DFT results

Compound & Case & Theory & Remark & Quadrupole coupling C_Q of ¹¹⁵In [MHz] \\
\hline
amorphous In-Ga oxide (In:Ga = 3:1) & In atom (bonded to 5 O; 3.52 Å from the defect) at an O vacancy (charge +2; the missing O was bonded to 3 In and 1 Ga; nearest metals In at 2.1 Å, Ga at 2.4 Å, In at 2.5 Å, In at 2.7 Å and Ga at 3.3 Å) & LAK on r2SCAN geometries & such values missed their lab check, which had only other elements; a learned potential made the glass & 162 \\